DFT results

| Crystal | Symmetry | Case | Theory | Remark | Formation energy E_f [eV] |
|---|---|---|---|---|---|
| TiTa2Nb3C3 | R3 | neutral missing Ti atom, supercell size: 36 atoms, reference: pure elements | HSE06 | doubtful: it includes the strain energy of another functional's geometry | 5.9 |